Calculated properties

CaCTeO5 [Pbca] was studied in r2SCAN, where its ΔEf equals -1.93 eV atom⁻¹.
Within r2SCAN+rVV10, Tl2PbZrS4 [C2/c] is found to have a ΔEf of -1.06 eV atom⁻¹.
Within r2SCAN+rVV10, CdI2-type germanium diiodide [P-3m1] is found to have a ΔEf of -0.31 eV atom⁻¹. As measured, it has a formation enthalpy of -88.002 kJ/mol (298 K).
TcO3F [P21/c] was studied in r2SCAN+rVV10, where its ΔEf equals -1.61 eV atom⁻¹.
Within r2SCAN, SrZnAsO [P-3m1] is found to have a ΔEf of -1.60 eV atom⁻¹.
Th2N2Se [P-3m1] was studied in r2SCAN, where its ΔEf equals -2.20 eV atom⁻¹.
Pr4NS3Cl3 [P63mc] was studied in r2SCAN, where its ΔEf equals -2.41 eV atom⁻¹.
Within r2SCAN, Bi13O20 [I23] is found to have a ΔEf of -1.25 eV atom⁻¹.
WMo2Se6 [P3m1] was studied in r2SCAN+rVV10, where its ΔEf equals -0.70 eV atom⁻¹.
calcium molybdate [I41/amd] was studied in r2SCAN, where its ΔEf equals -2.71 eV atom⁻¹. Measurements on CaMoO4 (I41/a) find a formation enthalpy of -1541.4 kJ/mol, or -2.6626 eV/atom (single crystal, 298 K).
Within r2SCAN, Al2SnO5 [Cmcm] is found to have a ΔEf of -2.67 eV atom⁻¹.
ThFe4P12 [Im-3] was studied in r2SCAN, where its ΔEf equals -0.60 eV atom⁻¹.
Within r2SCAN, CaAgPO4 [Cmcm] is found to have a ΔEf of -2.40 eV atom⁻¹.
Within r2SCAN, magnesium sulfide [R3m] is found to have a ΔEf of -1.65 eV atom⁻¹. Experiment gives MgS (Fm-3m) a formation enthalpy of -84.39 kcal/mol, or -1.83 eV/atom (298 K).
MgHgS2 [R3m] was studied in r2SCAN, where its ΔEf equals -0.92 eV atom⁻¹.
NaTa3O8 [Ibam] was studied in r2SCAN, where its ΔEf equals -3.02 eV atom⁻¹.
Within r2SCAN, BaSn2F6 [C2/c] is found to have a ΔEf of -3.03 eV atom⁻¹.
BaSrAuN [Cmcm] was studied in r2SCAN+rVV10, where its ΔEf equals -0.76 eV atom⁻¹.
Within r2SCAN, TiSnO4 [Cm] is found to have a ΔEf of -2.56 eV atom⁻¹.
Within r2SCAN, Sc2GaN [R-3m] is found to have a ΔEf of -1.35 eV atom⁻¹.
Within r2SCAN, Sr2Bi2O2Se3 [C2/m] is found to have a ΔEf of -1.69 eV atom⁻¹.
Sr2ZrGeO6 [Fm-3m] was studied in r2SCAN, where its ΔEf equals -3.05 eV atom⁻¹.
Within r2SCAN, Dy3CuSiS7 [P63] is found to have a ΔEf of -1.78 eV atom⁻¹.
Within r2SCAN, SrHfF6 [P21/c] is found to have a ΔEf of -4.17 eV atom⁻¹.
NiAs-type rhodium monotelluride was studied in r2SCAN, where its ΔEf equals -0.34 eV atom⁻¹.
Within r2SCAN+rVV10, MgIn2Te4 [I-4] is found to have a ΔEf of -0.61 eV atom⁻¹.
Within r2SCAN+rVV10, WMoSe4 [Cmm2] is found to have a ΔEf of -0.68 eV atom⁻¹.
Within r2SCAN, RbDyO2 [R-3m] is found to have a ΔEf of -2.98 eV atom⁻¹.
Within r2SCAN+U, KV(SO4)2 [C2/m] is found to have a ΔEf of -1.98 eV atom⁻¹.
Within r2SCAN, hafnium germanate [I41/amd] is found to have a ΔEf of -2.81 eV atom⁻¹.
potassium calcium carbonate fluoride [P-6m2] was studied in r2SCAN, where its ΔEf equals -2.62 eV atom⁻¹.
Na2AuAs [Cmcm] was studied in r2SCAN, where its ΔEf equals -0.59 eV atom⁻¹.